| Crystal | Symmetry | Case | Method | Remark | Result |
|---|---|---|---|---|---|
| α-quartz SiO2 | P3221 | P on Si's site next to interstitial H, net spin 0 μB at charge +2 and 1 μB at charge +1 | DD-r2SCAN | it has rearranged away from the named sites; one charge is never the lowest (negative U); the pair isn't bound at some charges; such values missed their lab check | vertical photoionisation energy for electron release from charge state +1 10.23 eV; E_em for hole capture at q = +1 (vertical, if radiative) 0.35 eV |
| amorphous InZnO_x (In/Zn = 2/1) | - | O atom (neighbours Zn at 2.04 Å (which has 5 O), In at 2.08 Å (5 O), In at 2.14 Å (6 O), Zn at 2.22 Å (5 O)), sample 1, generated by quenching, no defect introduced, smeared by 1 eV, energy axis anchored to the peak position measured for ZnO | r2SCAN with a full core hole | such values missed their lab check; a learned potential made the glass | photon energy at which the O K-edge absorption cross section first reaches 0.25 Mb 531.28 eV; O K-edge XAS centroid (528–548 eV) 538.43 eV; location of the 1st of 5 maxima in the O K-edge absorption cross-section 532.6 eV; O K-edge absorption peak energy (2nd of 5 peaks) 534.5 eV; oxygen K-edge NEXAFS peak position (3rd peak out of 5) 539.2 eV; location of the 4th of 5 maxima in the O K-edge absorption cross-section 541.7 eV |
| hydroxylated α-Al2O3(0001), with 15.3 bridging OH per nm² | - | O atom (in a molecule with no bond to the surface; bonded to C and Si; accepting an H bond from O; one of 3 alike) of intact adsorbed SiPh(OMe)3, coverage 0.73 per nm² | HSE06 ΔSCF on r2SCAN+rVV10 geometries | its lab check passed, but had no case like this | O 1s binding energy (referenced to the vacuum level of the adsorbate-free surface, calibrated to one measured line) 537.44 eV; O 1s binding energy shift relative to the substrate peak 3.28 eV |
| pristine m-HfO₂(001) | - | ordered monolayer of the carboxylic acid C12H24O3 (R-COOH → RCOO* + H*, R = 11-hydroxyundecyl, H* on a surface anion), grafting density 2.53 molecules/nm², 2 per simulation cell | rev-vdW-DF2 | this kind of calculation missed its lab check; such tilts were far too large; includes a rearrangement of the surface | avg. tail tilt vs. surface normal 65.5 degrees |
| amorphous GaZnO_x (Ga/Zn = 1/1) | - | O atom (bonded to 1 Ga and 2 Zn; 3.94 Å from the defect) at an O vacancy holding one H (charge -1; as H on metal; the missing O was bonded to 2 Ga and 1 Zn; nearest metals Zn at 1.7 Å, Ga at 1.9 Å, Zn at 2.5 Å, Zn at 3.0 Å and Ga at 3.1 Å) | LAK on r2SCAN geometries | such values missed their lab check; a learned potential made the glass; metals trap two of the electrons; includes a lasting rearrangement of the glass | ¹⁷O C_Q 4.31 MHz |
| GaAs(110), with one OH on each top Ga and one H on each top As | - | reaction O-H* + Hf(NMe2)4 → O-Hf(NMe2)3* + HNMe2 (first ligand exchange), 1.35 nm² cell | RPBE//r2SCAN+rVV10 | not checked against measurements; a more strongly bound state lies off this path | adsorption energy before reaction (negative if bound) 0.85 eV |
| NH₂ adsorbed on O-precovered Ru(0001) with 13.8 O atoms per nm² | - | in-plane cell area 1.02 nm² | rev-vdW-DF2 | the layer rearranges into a higher form than its reference, and a lower one may exist | shortest N-Ru distance (adsorbate N, surface Ru) 2.05 Å; N–H bond distance in the adsorbate 1.03 Å |
| GaAlSb2 | P-4m2 | interstitial Na, an ordered alloy | r2SCAN+rVV10 with HSE06 band edges + a hydrogenic model with r2SCAN's band mass | a lower state may be missing; spin-orbit coupling matters here, and is left out | (1+/0) charge transition level above the VBM 1.08 eV; (1+/0) charge transition level below the CBM 0.01 eV |
| low-density a-InGaZnO₄ (ρ = 5.24 g/cm³) | - | O atom (neighbours In at 2.12 Å (which has 4 O), In at 2.15 Å (5 O), Zn at 2.15 Å (4 O); 2.22 Å from the defect) at an O vacancy (charge +2; the missing O was bonded to 1 In, 1 Ga and 1 Zn; nearest metals In at 1.8 Å, Zn at 2.1 Å, Ga at 2.5 Å, Zn at 2.8 Å and Zn at 3.1 Å), broadening = 1 eV, energy calibrated to expt. ZnO peak | LAK with a full core hole on r2SCAN geometries | such values missed their lab check; a learned potential made the glass; includes a lasting rearrangement of the glass | photon energy at which the O K-edge absorption cross section first reaches 0.25 Mb 530.66 eV; O K-edge XAS centroid (528–548 eV) 537.71 eV; location of the 1st of 4 maxima in the O K-edge absorption cross-section 531.8 eV; O K-edge absorption peak energy (2nd of 4 peaks) 533.0 eV; oxygen K-edge NEXAFS peak position (3rd peak out of 4) 536.0 eV; location of the 4th of 4 maxima in the O K-edge absorption cross-section 539.8 eV |
| SiH3SiH2 adsorbed on Ir(111) precovered with 7.8 Cl per nm² | - | 1.03 nm² cell | r2SCAN+rVV10//rev-vdW-DF2 | the same calculation in rev-vdW-DF2 missed its lab check on clean surfaces; a bond is so stretched that an adsorbate may be little more than its pieces; the search may have missed a lower arrangement of the layer | ΔE_f [SiH₄(g)/H₂(g) reference] -2.59 eV |
| interstitially incorporated Na in amorphous Cu₅₀Zr₅₀ | - | largest interstitial voids as initial sites, relaxed, arithmetic mean over sites | RPBE on r2SCAN geometries | the same calculation in r2SCAN missed its lab check; a learned potential made the glass; single hops understate the barrier to diffusion | activation energy of the lowest-barrier elementary jump 1.00 eV |
| wurtzite AlN | P63mc | Ga on Al's site next to Li on Al's site, charge -2 | r²SCAN | - | Bader charge on a single Al atom at 3.8 Å from the defect centre 2.41 e; mean Bader charge on 2 Al atoms at 4.4 Å from the defect centre 2.41 e |
| zinc-blende SiGe | - | boron-vacancy pair (BGe–VSi), an ordered alloy, charge -1, C3v symmetry, local vibrational mode: the 2nd highest of 3, in a phonon gap | RPBE at r2SCAN's lattice | its lab check passed, but had no case like this; the ground state's spin is unsure; another spin is lower in r2SCAN | ω_harm (64-site cell, 1 k-point) 277 cm-1 |
| 4H-SiC | P6₃mc, hexagonal | phosphorus-phosphorus pair (PC–PSi), hk configuration, C(h) and Si(k) sites, total magnetic moment 1 μ_B for q = +1 and 0 μ_B for q = 0 | HSE | one charge is never the lowest (negative U); from an extrapolated curve; such barriers missed their lab check, and real ones can be far lower | E_b,n (classical, CC diagram, q = +1 before capture) 0.01 eV; hole capture barrier E_b (classical, CCD, initial charge state q = 0) 1.19 eV |
| Ga3AlP4 | P-43m | Y on Ga's site, an ordered alloy | r²SCAN | - | nearest-neighbour Y–P distance, charge state 0 2.65 Å; distance of the Y atom from the lattice site, charge 0 0.05 Å |
| individual Co adatom on Cu(111) in the presence of 0.25 ML of coadsorbed C | - | - | r2SCAN+rVV10 | functionals disagree on its spin; the added element's arrangement is assumed | d_min(adatom–C) at the saddle point of the lowest-energy hopping path 1.75 Å; height above the topmost atom of the clean surface at the saddle point of the lowest-barrier hop 0.85 Å; Bader charge in the transition state (TS) of the easiest hop 0.53 e; abs(m_s) of the adatom from Hirshfeld partitioning, saddle point of the lowest-barrier hop 1.92 μ_B |
| reaction Al(N(CH3)2)2(iPr-amd)* → Al(N(CH3)2)(iPr-amd)* + N(CH3)2* on Al/Cu-terminated θ-CuAl2(101) | - | iPr-amd: N,N'-diisopropylacetamidinate | RPBE//rev-vdW-DF2 | the reactant is unbound in this method, so this means little | intrinsic activation energy of the surface step, from the adsorbed reactant 0.28 eV |
| hydroxylated wurtzite ZnO(101̄0), with 3.0 terminal OH, 3.0 bridging OH and 3.0 H₂O per nm² of surface | - | Si atom (in Cl3Si; bonded to 3 Cl, and to O of the surface) of the adsorbed product of the step O-H* + SiCl4 → O-SiCl3* + HCl, adsorbate coverage of 0.75 per nm² | PBEsol ΔSCF on r2SCAN+rVV10 geometries | its lab check passed, but had no case like this; the product may have lower forms | Si 2p3/2 binding energy (referenced to the vacuum level of the adsorbate-free surface, calibrated to one measured line) 107.57 eV |
| Si–N bond-breaking reaction of Si(NH₂)(OH)₂-NH₂ (a cluster representing silicon nitride) with HF and HCl in water | - | with 3 extra water molecules treated explicitly, 1 mol L⁻¹ preassembled etchant, via an associative pathway | DLPNO-CCSD(T)/CBS//B3LYP-D4 plus ωB97M-V/SMD solvation | this method missed its lab check | Gibbs free energy of the reactant complex relative to the separated reactants at 25 °C -38.0 kJ mol⁻¹; Gibbs free energy of the first transition state (Si-F bond formation and H transfer) relative to the separated reactants at 25 °C -16.1 kJ mol⁻¹; Gibbs free energy of the first intermediate (adduct) relative to the separated reactants at 25 °C -64.1 kJ mol⁻¹; ΔG‡ of TS2 (2 H transfers) measured from the separated reactants at 25 °C -53.4 kJ mol⁻¹; Gibbs energy ΔG of the 2nd intermediate (addition complex) relative to the infinitely separated reactants at 25 °C -59.8 kJ mol⁻¹; ΔG‡ of TS3 (step with 3 H transfers) with respect to the separated reactants at 25 °C -52.0 kJ mol⁻¹ |
| decomposition of *CH₃OH to *CH₃ and *OH on CO-modified Mo(110) (CO coverage 12.5 nm⁻²) | - | in-plane cell area 1.12 nm² | r2SCAN+rVV10//rev-vdW-DF2 | the same calculation in rev-vdW-DF2 missed its lab check on clean surfaces' barriers | intrinsic activation energy of the surface step, from the adsorbed reactant 1.26 eV; reverse activation energy relative to the separately adsorbed products 2.39 eV; apparent activation barrier, referenced to the gas-phase reactant 0.33 eV; transition-state energy relative to that on the clean surface, both referenced to the gas phase 0.14 eV |
| sinoite (Si₂N₂O) | - | aluminum-oxygen pair (AlSi–ON), charge -1, spin 1/2, about C1 symmetry, nucleus: N with 3 Si at 1.73 to 1.74 Å, 2.73 Å from the atom with the most spin | DD-PBE0 on HSE06 geometries | this charge is never the stable one | isotropic hyperfine parameter A_iso of ¹⁴N 7.85 MHz; ¹⁴N anisotropic hyperfine constant b (A∥ = a + 2b) 2.24 MHz; C_Q(¹⁴N) -2.13 MHz; site spin magnetisation (Voronoi-cell integration) 0.052 electrons |
| Ge(111) with a monolayer of H (one on each outermost Ge atom) | - | etch step (*Ge)Ge(OH)3 + H2O(g) → *GeH + Ge(OH)4(g) (H2O breaking the last Ge-Ge back bond; once the site has reacted with 2 H2O), simulation cell of 1.25 nm² | RPBE//r2SCAN+rVV10 | not checked against measurements | reactant adsorption energy (negative if bound) -0.19 eV |
| hydroxylated monoclinic ZrO₂(1̄11) surface (4.5 bridging OH/nm²) | - | Br atom (bonded to Hf; one of 2 alike) of intact adsorbed HfBr4, adsorbate coverage of 0.75 per nm² | PBEsol ΔSCF on r2SCAN+rVV10 geometries | not checked against measurements; a bond of the surface opens | ΔBE(Br 3d5/2) vs. Br bonded to Hf in HfBr₄(g) -2.95 eV |
| Sn6 cluster on H-terminated Si(111) (one H per top Si atom) | - | most favorable adsorption geometry found, cluster unreacted with the surface | GGA-PBEsol | the same calculation in r2SCAN+rVV10 missed its lab check; includes a change of depth between the clusters; rests on an intact structure that is metastable against reacting with the surface; a cluster changed between flat and heaped in this method; the flat form isn't level | E_frag (4 + 2 atoms, fragments adsorbed) 3.53 eV |